First-principles data

formula & functional & remark & E$_f$(Si_Al) with respect to solid Si and Al [eV] & energy of the impurity at this site relative to the same kind of site 4.0 Å deep (negative means more stable here) [eV] \\
\hline
silicon incorporated at one Al lattice site 1.1 Å beneath the Al$_3$Ti(110) surface (Al-terminated) & rev-vdW-DF2 & this method missed its lab check on pure metals & -0.19 & 0.13 \\